* gas-phase insertion pathway from SiH3N(CH3)2 + SiCl2 to CH3N(CH3)SiH2SiHCl2: ωB97X-D3(BJ) r_Si–H (broken bond, product geometry) 3.33 Å, Mayer's bond order for the ruptured silicon-hydrogen bond in the reaction product 0.00, Si-Si distance (new bond in the product) 2.33 Å, Si-Si Mayer bond order (new bond in the product) 0.90, product Si-H bond length (bond formed by the reaction) 1.48 Å, MBO of the newly formed Si–H bond in the product 0.94
* interstitial hydrogen close to the interface between pseudomorphic Al0.25Ga0.75N and GaN(0001), 5.2 Å into the Al0.25Ga0.75N from interface 2, the N face, (000-1), of GaN against Al0.25Ga0.75N, bonded to 1 Ga + 1 N at charge +1, bonded to 3 Ga at charge -1, Fermi level at the VBM of GaN, against H2 molecules: HISS (remark: one site in one model; not checked against measurements) defect formation energy in charge state +1 -1.06 eV, defect formation energy in charge state 0 3.11 eV, defect formation energy in charge state -1 5.38 eV